Within DFT (PBE), AsPS$_4$ (space group I-4, tetragonal) is found to have a calculated band gap of 1.0 eV.